| Formula | Symmetry | Case | Functional | Remark | Result |
|---|---|---|---|---|---|
| strontium-doped ZrO2 in the polar Pca2_1 phase, Sr on 3.12% of cation sites with compensating V_O on 1.56% of O sites | - | biaxially strained (-1%) (111) film, one Zr31SrO63 special quasi-random supercell, monodomain state, direction 1 the long axis and direction 3 the polar axis, with P measured from fluorite | DFT (r2SCAN) | not checked against measurements | piezoelectric constant d33,f of a clamped film (along its normal) -3.93 pm/V |
| low-k OSG hydrolysis in water with NH3 assisting (cluster Si(OH)3-CH3, Si-C bond broken) | - | extra explicit waters: 3, etchant: 1 M, mechanism: associative | r2SCAN-D4/SMD//B3LYP-D4 | this method missed its lab check | Gibbs energy of the reactant complex relative to the separated reactants (25 °C) 6.1 kJ/mol; Gibbs energy of the first transition state relative to the separated reactants (Si-O forms and H transfer, 25 °C) 57.0 kJ/mol; Gibbs energy of the intermediate relative to the separated reactants (adduct, 25 °C) 59.6 kJ/mol; Gibbs energy of the second transition state relative to the separated reactants (Si-C breaks and H transfer, 25 °C) 152.6 kJ/mol; Gibbs energy of the product complex relative to the separated reactants (25 °C) -83.6 kJ/mol |
| *RuO(OH) → *RuO2 + *H over Ru(10-15) | - | - | harmonic transition-state theory on optB88-vdW//rev-vdW-DF2 | the same calculation in rev-vdW-DF2 missed its lab check on barriers | log10 of the forward rate constant in s⁻¹ (200 °C) 6.1; log10 of the forward rate constant in s⁻¹ (300 °C) 7.4; log10 of the forward rate constant in s⁻¹ (400 °C) 8.2; log10 of the backward rate constant in s⁻¹ (300 °C, per site at unit coverages) 4.0 |
| MoCl5 adsorbed on bare MgO(100) | - | coverage 0.71 per nm², intact | RPBE-D3//r2SCAN+rVV10 | not checked against measurements; a bond of the surface opens | adsorption energy (negative if bound) -2.91 eV |
| amorphous Si3N4 film surface with NH2 and NH site densities of 4.3 and 4.3 nm⁻², respectively | - | reaction N-H* + MoCl5 → N-MoCl4* + HCl at a full inhibitor layer of hexafluoroacetylacetone (enol) (bound by Hhfac + NH2* → C5HO2F6* + NH3; 1.7 per nm²), lateral cell area 1.16 nm², under 10 Pa of gas | transition-state theory on r2SCAN+rVV10 | not checked against measurements; its edge-sharing tetrahedra may be unusually reactive; one patch of a glass that a learned potential made; the slab has a lower form; with estimated vibrations | log10 of the net rate per site in s⁻¹, ignoring competing reactions (250 °C) -7.1; log10 of the net rate per site in s⁻¹, ignoring competing reactions (400 °C) -5.8; log10 of the net rate per site in s⁻¹, ignoring competing reactions (550 °C) -4.9 |
| single gas-phase pair of neutral Li and Ar atoms | - | state: lowest found, energy reference: free atoms | scalar-relativistic r2SCAN | not checked against measurements | interaction energy (0.05 Å apart) 11049.1 eV; interaction energy (0.07 Å apart) 7056.4 eV; interaction energy (0.1 Å apart) 4207.7 eV; interaction energy (0.125 Å apart) 2972.7 eV; interaction energy (0.15 Å apart) 2211.2 eV; interaction energy (0.2 Å apart) 1360.4 eV |
| amorphous In-Ga-Zn-O (In:Ga:Zn = 1:1:4) | - | O atom (neighbours Ga at 1.92 Å (which has 4 O), Zn at 2.02 Å (4 O), Zn at 2.03 Å (3 O), Zn at 2.10 Å (5 O); 2.88 Å from the defect) at an O vacancy (charge +1; the missing O was bonded to 1 In and 3 Zn; nearest metals Zn at 1.7 Å, Zn at 1.9 Å, In at 2.1 Å, Zn at 2.5 Å and Ga at 3.6 Å) | LAK on r2SCAN geometries | not checked against measurements; a learned potential made the glass; it may ionize in a larger cell; this form is never the stable one in HSE06 | isotropic ¹⁷O hyperfine coupling -59.0 MHz; principal ¹⁷O hyperfine value (smallest in size) -50.9 MHz; principal ¹⁷O hyperfine value (middle in size) -51.4 MHz; principal ¹⁷O hyperfine value (largest in size) -74.8 MHz |
| Pca2₁ Hf0.25Zr0.75O2 with 6.25% Ce on the cation sites | - | fully relaxed, one Zr23Hf7Ce2O64 special quasirandom structure (SQS), single-domain, x_1 along the long axis and x_3 along P, with P referenced to fluorite | r2SCAN+rVV10 | not checked against measurements | piezoelectric constant e33 -1.71 C/m²; piezoelectric constant e31 -1.61 C/m²; piezoelectric constant e32 -1.81 C/m²; piezoelectric constant e15 -0.21 C/m²; piezoelectric constant e24 0.70 C/m² |
| gaseous RhI3 | - | name: rhodium triiodide | ωB97M-V without VV10//ωB97X-D3(BJ) | not checked against measurements; a ground state's spin is unsure | mean static electronic polarizability 21.6 Å³ |
| *CH2CHCCH → *CH2CHCC + *H over Mo(321) | - | - | harmonic transition-state theory on optB88-vdW//rev-vdW-DF2 | the same calculation in rev-vdW-DF2 missed its lab check on barriers | log10 of the forward rate constant in s⁻¹ (200 °C) 4.6; log10 of the forward rate constant in s⁻¹ (300 °C) 6.2; log10 of the forward rate constant in s⁻¹ (400 °C) 7.3; log10 of the backward rate constant in s⁻¹ (300 °C, per site at unit coverages) 4.1; log10 of the reaction probability per collision from the gas (300 °C) 0.0 |
| rhodium silicide | Pnma, no. 62 | off-center H_Rh | RPBE | not checked against measurements | formation energy relative to that of H's most stable site (extreme Rh-rich limit, where a native defect costs no energy) 3.53 eV; formation energy relative to that of H's most stable site (extreme Si-rich limit, where a native defect costs no energy) 0.16 eV; formation energy relative to that of H's most stable site (chemical potentials midway between their two extremes) 1.58 eV |
| N-for-O substitution in amorphous Ga-Zn oxide with 5 Ga to every 1 Zn | - | at an O site with original Ga–O bond lengths of 1.82, 1.84 and 1.95 Å, EF at the CBM, referenced to ½N2 and ½O2 | HISS | a learned potential made the glass; not checked against measurements, and a related check on crystals missed; one site in one model; may include the glass's own relaxation | formation energy (charge -1) 3.11 eV |